According to r2SCAN on HSE06 geometries, a Si_Zr-Nb_Zr pair in monoclinic ZrO2 (charge 0, spin 1/2, about C1 symmetry, nucleus: Zr with 7 O at 2.03 to 2.36 Å, 3.5 Å from the atom with the most spin) (remark: hardly checked against measurements for such a metal; the isotropic part lacks core polarization; in a test radical the isotropic part was over 25% off the all-electron value) has an axial ⁹¹Zr hyperfine coupling b (A∥ = a + 2b) of -0.51 MHz.
At the RPBE ΔSCF on r2SCAN+rVV10 geometries level, an F atom (bonded to 2 Cu of the surface; F-surface Cu 2.01 Å) of reacted SF6 (split into F3S (with no bond to the surface) and 3 × F (on Cu)) on bare (100)-oriented copper surface (surface coverage 0.99 nm⁻²) (remark: its lab check passed, but had no case like this; other products may be lower) shows a core-level F 1s binding energy (from the Fermi level, calibrated to one measured line) of 683.01 eV.